Relaxed structures from a DFT study of SiH2(NHtBu)2 adsorbed on bare β-Si3N4(0001)

They can include metastable forms and reference structures, such as a clean host or a free molecule. Learned potentials proposed many of the starting structures, and made any amorphous part.

A slab (C8H40N62Si46), relaxed in r2SCAN+rVV10 with the first 60 atoms held:
156
Lattice="13.1581 0 0 -6.5791 11.3953 0 0 0 31" pbc="T T F"
H 10.907 0.976 5
H 6.859 1.361 5
H 1.971 1.461 5
H 4.328 4.775 5
H 0.28 5.159 5
H 8.55 5.26 5
H -2.251 8.573 5
H 6.859 8.957 5
H 1.971 9.058 5
H 4.546 1.866 5.36
H -0.657 2.727 5.36
H 9.268 3.005 5.359
H -2.033 5.664 5.36
H 5.922 6.525 5.36
H 2.689 6.803 5.359
H 4.546 9.463 5.36
H -0.657 10.323 5.36
H -3.89 10.602 5.359
N 8.772 0 6.197
Si 10.487 0.212 6.197
Si 7.731 1.379 6.197
Si 1.52 2.207 6.197
N -0.203 2.392 6.197
N 4.609 2.426 6.197
N 8.752 2.779 6.197
N 2.193 3.798 6.197
Si 3.908 4.011 6.197
Si 1.152 5.177 6.197
Si 8.099 6.006 6.197
N -1.97 6.225 6.197
N 6.376 6.191 6.197
N 2.173 6.577 6.197
N -4.386 7.597 6.197
Si -2.672 7.809 6.197
Si 7.731 8.975 6.197
Si 1.52 9.804 6.197
N -0.203 9.989 6.197
N 4.609 10.023 6.197
N -4.406 10.375 6.197
N 4.386 0 7.649
N 10.985 1.02 7.649
N 1.97 1.372 7.649
N 6.782 1.406 7.649
Si 5.059 1.591 7.649
Si -1.152 2.42 7.649
Si 9.251 3.586 7.649
N -2.193 3.799 7.649
N 4.406 4.818 7.649
N 0.203 5.205 7.649
N 8.549 5.171 7.649
Si -1.52 5.389 7.649
Si 5.427 6.218 7.649
Si 2.672 7.384 7.649
N 4.386 7.597 7.649
N -2.173 8.617 7.649
N 1.97 8.969 7.649
N 6.782 9.003 7.649
Si 5.059 9.188 7.649
Si -1.152 10.017 7.649
Si -3.908 11.183 7.649
N 8.771 0.003 9.124
Si 10.503 0.198 9.073
Si 7.744 1.405 9.071
Si 1.491 2.194 9.12
N -0.229 2.355 9.115
N 4.649 2.409 9.116
N 8.742 2.812 9.109
N 2.2 3.79 9.104
Si 3.917 3.98 9.06
Si 1.174 5.191 9.061
Si 8.072 6.007 9.062
N -1.932 6.222 9.109
N 6.352 6.163 9.103
N 2.159 6.618 9.111
N 8.765 7.595 9.115
Si -2.668 7.785 9.067
Si 7.727 8.992 9.105
Si 1.486 9.809 9.07
N -0.239 9.963 9.12
N 4.642 10.018 9.107
N -4.424 10.407 9.127
N 10.902 1.054 10.538
N 6.803 1.327 10.543
N 4.343 4.833 10.516
N 0.235 5.134 10.515
N 8.622 5.215 10.512
N -2.281 8.64 10.545
N 2.017 9.046 10.541
N 2.013 1.433 10.6
Si 5.069 1.58 10.637
Si 9.276 3.598 10.62
N -2.178 3.798 10.589
Si -1.486 5.375 10.625
Si 5.415 6.207 10.613
Si 2.656 7.411 10.636
N 4.376 7.59 10.602
N 6.79 8.912 10.561
Si 5.062 9.169 10.607
Si -1.18 9.996 10.642
Si -3.936 11.218 10.611
Si -1.124 2.424 10.663
N -2.214 11.387 10.65
Si 3.853 3.795 11.75
Si 1.38 5.273 11.747
Si 10.424 0.016 11.773
Si 7.941 1.482 11.787
Si 7.951 6.117 11.763
Si -2.707 7.539 11.76
Si 1.325 9.959 11.788
Si 1.407 2.245 12.05
N -0.216 2.352 12.05
N 4.654 2.425 12.04
N 8.761 2.833 12.034
N -1.892 6.193 12.036
N 6.368 6.152 12
N 2.145 6.653 12.042
Si 7.709 8.914 12.021
N 4.577 10.004 12.004
N -4.575 10.403 12.013
N -0.255 9.969 12.05
N 2.198 3.84 12.158
N -4.357 7.548 12.214
N 8.752 0.016 12.262
H 3.224 1.351 13.107
H 5.926 9.625 13.158
N 2.251 1.382 13.462
N 6.824 9.219 13.487
Si -5.151 11.032 13.541
H 0.11 0.26 13.719
H 5.22 7.03 13.716
H 4.348 8.436 14.336
H 3.629 3.732 14.414
H 7.598 6.619 14.489
C 5.152 7.729 14.546
H 1.899 4.095 14.595
C 6.478 8.463 14.747
H -4.43 10.504 14.705
C 2.406 1.977 14.896
H 4.512 1.484 14.951
C 2.716 3.474 14.951
C 7.579 7.488 15.144
H -4.596 7.962 15.133
H 0.263 2.188 15.18
C 3.609 1.269 15.527
H 4.9 7.182 15.458
H 3.484 0.191 15.585
H 5.594 10.277 15.565
C 1.124 1.76 15.698
H 0.918 0.712 15.904
C 6.285 9.488 15.871
H 2.887 3.716 16.002
H 7.384 7.131 16.157
H 7.228 9.943 16.175
H 3.754 1.65 16.539
H 1.234 2.265 16.659
H 5.86 8.987 16.741

A slab (C8H40N62Si46), relaxed in r2SCAN+rVV10 with the first 60 atoms held:
156
Lattice="13.1581 0 0 -6.5791 11.3953 0 0 0 31" pbc="T T F"
H 10.907 0.976 5
H 6.859 1.361 5
H 1.971 1.461 5
H 4.328 4.775 5
H 0.28 5.159 5
H 8.55 5.26 5
H -2.251 8.573 5
H 6.859 8.957 5
H 1.971 9.058 5
H 4.546 1.866 5.36
H -0.657 2.727 5.36
H 9.268 3.005 5.359
H -2.033 5.664 5.36
H 5.922 6.525 5.36
H 2.689 6.803 5.359
H 4.546 9.463 5.36
H -0.657 10.323 5.36
H -3.89 10.602 5.359
N 8.772 0 6.197
Si 10.487 0.212 6.197
Si 7.731 1.379 6.197
Si 1.52 2.207 6.197
N -0.203 2.392 6.197
N 4.609 2.426 6.197
N 8.752 2.779 6.197
N 2.193 3.798 6.197
Si 3.908 4.011 6.197
Si 1.152 5.177 6.197
Si 8.099 6.006 6.197
N -1.97 6.225 6.197
N 6.376 6.191 6.197
N 2.173 6.577 6.197
N -4.386 7.597 6.197
Si -2.672 7.809 6.197
Si 7.731 8.975 6.197
Si 1.52 9.804 6.197
N -0.203 9.989 6.197
N 4.609 10.023 6.197
N -4.406 10.375 6.197
N 4.386 0 7.649
N 10.985 1.02 7.649
N 1.97 1.372 7.649
N 6.782 1.406 7.649
Si 5.059 1.591 7.649
Si -1.152 2.42 7.649
Si 9.251 3.586 7.649
N -2.193 3.799 7.649
N 4.406 4.818 7.649
N 0.203 5.205 7.649
N 8.549 5.171 7.649
Si -1.52 5.389 7.649
Si 5.427 6.218 7.649
Si 2.672 7.384 7.649
N 4.386 7.597 7.649
N -2.173 8.617 7.649
N 1.97 8.969 7.649
N 6.782 9.003 7.649
Si 5.059 9.188 7.649
Si -1.152 10.017 7.649
Si -3.908 11.183 7.649
Si 10.495 0.203 9.105
Si 7.748 1.385 9.056
Si 1.497 2.184 9.132
N -0.224 2.37 9.087
N 4.644 2.414 9.112
N 8.722 2.809 9.091
N 2.207 3.778 9.145
Si 3.931 3.994 9.083
Si 1.185 5.195 9.068
Si 8.051 6.005 9.069
N -1.914 6.221 9.105
N 6.326 6.177 9.127
N 2.19 6.613 9.118
N 8.781 7.577 9.104
Si -2.655 7.777 9.064
Si 7.753 8.971 9.086
Si 1.495 9.795 9.076
N -0.23 9.947 9.115
N 4.678 10.039 9.149
N -4.407 10.385 9.088
N 2.189 11.382 9.103
N 10.837 1.111 10.529
N 6.807 1.304 10.518
Si -1.25 2.466 10.484
N 10.919 3.844 10.547
N 0.243 5.101 10.514
N 8.568 5.208 10.52
N -2.231 8.591 10.541
N 1.899 1.335 10.622
Si 5.086 1.578 10.618
Si 9.218 3.602 10.594
N 4.311 4.851 10.561
Si -1.47 5.387 10.613
N 6.871 8.907 10.556
N 2.032 9.026 10.562
Si -1.173 9.981 10.633
Si -3.901 11.166 10.559
N -2.198 11.387 10.606
Si 5.4 6.243 10.675
Si 2.69 7.395 10.662
N 4.41 7.693 10.717
Si 5.187 9.279 10.675
Si 7.946 1.433 11.754
Si 3.813 3.754 11.783
Si 1.388 5.139 11.769
Si 7.929 6.088 11.805
Si -2.686 7.498 11.759
Si 1.323 9.979 11.764
N -0.27 2.539 11.851
N -4.331 10.196 11.899
N 4.683 2.425 12.003
N 8.738 2.807 11.999
N -1.846 6.165 12.049
N 2.202 6.505 12.008
Si 7.778 8.874 12.023
N -0.255 9.976 12.043
N 5.097 10.421 12.024
Si 10.519 0.326 12.064
Si 1.303 2.02 12.123
N 6.351 6.17 12.061
N 2.199 11.38 12.198
N 2.157 3.666 12.296
N 8.838 7.472 12.254
H -0.8 2.745 12.687
H -3.81 10.455 12.725
H 6.913 8.886 13.203
H 3.725 1.067 13.339
Si 6.012 11.332 13.392
N 1 0.891 13.452
N 11.158 0.924 13.53
H 10.569 3.586 13.596
H -2.934 10.859 14.12
C 3.414 0.527 14.235
H 8.605 2.055 14.228
C 11.009 3.208 14.52
H -1.069 3.391 14.516
H 6.132 10.384 14.492
C 1.958 0.786 14.646
C 10.704 1.718 14.705
H 2.356 2.926 14.739
H 8.941 0.478 14.992
H 4.071 0.871 15.038
C 9.206 1.536 14.97
H -4.965 10.092 15.187
C 1.929 2.143 15.367
H 10.596 3.785 15.351
H 0.913 2.44 15.628
C -4.967 11.079 15.651
H -0.649 1.302 15.837
C 11.431 1.211 15.949
H 8.968 1.97 15.943
H 11.187 0.166 16.15
H -5.918 11.218 16.16
H 2.519 2.093 16.285
H -4.182 11.086 16.41
H 11.139 1.807 16.815
